Computed values

Calculations on an In atom (neighbours O at 2.05, 2.11, 2.16, 2.18, 2.24 and 2.36 Å; nearest metal Zn at 2.98 Å; 4.3 Å from the defect) at interstitial H (charge 0; as H on metal; nearest metals Zn at 1.8 Å, Zn at 1.8 Å, Zn at 3.4 Å, Zn at 3.4 Å and Ga at 3.5 Å) in amorphous InGaZnO4 of low density (5.53 g/cm³) with HSE06 on r2SCAN geometries (remark: a learned potential made the glass; this form is never the stable one in HSE06) yield a s-like net spin within the atom's PAW radius of -0.001 electrons, a l = 1 projected spin population in the atom's PAW augmentation sphere of 0.000 electrons and a spin-up minus spin-down d occupation in the atom's PAW sphere of 0.001 electrons. Calculations on an In atom (neighbours O at 2.04, 2.12, 2.13, 2.30, 2.36 and 2.38 Å; nearest metal Zn at 2.99 Å; 3.72 Å from the defect) at an O vacancy (charge +1; the missing O was bonded to 1 In and 3 Zn; nearest metals Zn at 1.9 Å, In at 1.9 Å, Zn at 2.3 Å, Zn at 2.5 Å and Zn at 3.5 Å) in amorphous InGaZnO_x (In/Ga/Zn molar ratio 1/1/2) with DFT-r2SCAN (remark: a learned potential made the glass; this form is never the stable one in HSE06) yield a s-like net spin within the atom's PAW radius of 0.001 electrons, a l = 1 projected spin population in the atom's PAW augmentation sphere of 0.000 electrons and a spin-up minus spin-down d occupation in the atom's PAW sphere of 0.001 electrons. With DFT-r2SCAN, we obtain for a Ga atom (neighbours O at 1.86, 1.87, 1.88 and 1.90 Å; nearest metal Ga at 2.90 Å; 2.06 Å from the defect) at an O vacancy (charge +1; the missing O was bonded to 3 Ga; nearest metals Ga at 1.9 Å, Ga at 2.1 Å, Ga at 2.2 Å, Zn at 2.9 Å and Ga at 3.0 Å) in a-GaZnO (Ga:Zn = 5:1) (remark: a learned potential made the glass; it may ionize in a larger cell; this form is never the stable one in HSE06) a s-like net spin within the atom's PAW radius of 0.012 electrons, a l = 1 projected spin population in the atom's PAW augmentation sphere of 0.009 electrons and a spin-up minus spin-down d occupation in the atom's PAW sphere of 0.004 electrons. Calculations on a Ga atom (neighbours O at 1.82, 1.87 and 1.90 Å; nearest metal Ga at 2.99 Å; 2.2 Å from the defect) with the most spin in its sphere at interstitial H (charge 0; as a hydroxyl; nearest metals Ga at 2.2 Å, Ga at 2.6 Å, Ga at 2.7 Å, Ga at 2.7 Å and Ga at 2.7 Å) in Ga2O3 in the amorphous state with DFT-r2SCAN (remark: a learned potential made the glass; this form is never the stable one in HSE06) yield a s-like net spin within the atom's PAW radius of 0.166 electrons, a l = 1 projected spin population in the atom's PAW augmentation sphere of 0.144 electrons and a spin-up minus spin-down d occupation in the atom's PAW sphere of 0.002 electrons. Calculations on a Ga atom (neighbours O at 1.85, 1.88, 1.89, 2.07 and 2.10 Å; nearest metal Ga at 3.08 Å; 4.73 Å from the defect) at an O vacancy (charge +1; the missing O was bonded to 1 In and 2 Ga; nearest metals Ga at 1.8 Å, Ga at 1.9 Å, In at 2.7 Å, Zn at 3.4 Å and In at 3.5 Å) in amorphous InGaZnO_x (In/Ga/Zn molar ratio 1/3/2) with LAK on r2SCAN geometries (remark: a learned potential made the glass; this form is never the stable one in HSE06) yield a s-like net spin within the atom's PAW radius of 0.003 electrons, a l = 1 projected spin population in the atom's PAW augmentation sphere of 0.005 electrons and a spin-up minus spin-down d occupation in the atom's PAW sphere of 0.002 electrons. With LAK on r2SCAN geometries, we obtain for an O atom (neighbours Ga at 1.83 Å (which has 3 O), Zn at 1.99 Å (4 O), Zn at 2.06 Å (4 O), Zn at 2.11 Å (4 O); 3.25 Å from the defect) at an O vacancy (charge +1; the missing O was bonded to 1 Ga and 3 Zn; nearest metals Ga at 1.8 Å, Zn at 2.3 Å, Zn at 2.3 Å, Zn at 2.4 Å and Zn at 3.5 Å) in a-GaZnO (Ga:Zn = 1:5) (remark: a learned potential made the glass; this form is never the stable one in HSE06) a s-like net spin within the atom's PAW radius of 0.003 electrons and a l = 1 projected spin population in the atom's PAW augmentation sphere of 0.042 electrons. With HSE06 on r2SCAN geometries, we obtain for a Zn atom (neighbours O at 1.93, 1.95, 2.01 and 2.17 Å; nearest metal In at 2.97 Å; 2.18 Å from the defect) at an O vacancy (charge +1; the missing O was bonded to 3 In and 1 Zn; nearest metals In at 2.1 Å, Zn at 2.2 Å, In at 2.3 Å, In at 2.5 Å and Ga at 3.3 Å) in amorphous In-Ga-Zn oxide (In:Ga:Zn = 2:1:1) (remark: a learned potential made the glass; it may ionize in a larger cell; this form is never the stable one in HSE06) a s-like net spin within the atom's PAW radius of 0.008 electrons, a l = 1 projected spin population in the atom's PAW augmentation sphere of 0.004 electrons and a spin-up minus spin-down d occupation in the atom's PAW sphere of 0.003 electrons.